Simulation summary

HSE06 on r²SCAN geometries run on am-InGaZnO4, O atom (bonded to 2 In and 1 Ga; 1.57 Å from the defect) at interstitial H (charge -1; as a hydroxyl; nearest metals Ga at 2.3 Å, In at 2.4 Å, Ga at 2.4 Å, Ga at 2.6 Å and In at 3.0 Å) (remark: such values missed their lab check; a learned potential made the glass; metals trap two of the electrons, and in HSE06 such forms are almost never as stable as charge +1; includes a lasting rearrangement of the glass) finished: ¹⁷O NMR quadrupolar coupling parameter C_Q = 4.77 MHz